DFT results

HSE06 on r²SCAN geometries run on amorphous InGaZnO4, Ga atom (neighbours O at 1.85 and 1.89 Å; H at 1.55 Å; nearest metal Zn at 2.69 Å; 1.55 Å from the defect) at an O vacancy holding one H (charge 0; as H on metal; the missing O was bonded to 1 In, 1 Ga and 1 Zn; nearest metals Ga at 1.6 Å, In at 1.8 Å, Ga at 2.6 Å, Ga at 3.5 Å and Ga at 3.6 Å) (remark: a learned potential made the glass; the structure isn't a minimum in HSE06; this form is never the stable one in HSE06) finished: local s spin magnetization inside the PAW sphere = 0.004 electrons, p-orbital spin population in the atom's PAW sphere = 0.130 electrons, d-orbital spin population in the atom's PAW sphere = 0.016 electrons